DFT results

Task: estimate the r2SCAN result for interstitial H near the SiO$_2$ interfaces with the +c and −c polar faces of 4H-SiC (interface model 3) (1.7 Å into the 4H-SiC from interface 1, the Si face, (0001), of 4H-SiC against SiO2, bonded to 1 C at charge +1, bonded to 3 Si at charge -1) (remark: one site in one model; shallow levels aren't counted).
Answer: favored charge state with the Fermi energy at the 4H-SiC VBM 1 e and equilibrium charge state at E$_F$ = E$_C$ in 4H-SiC -1 e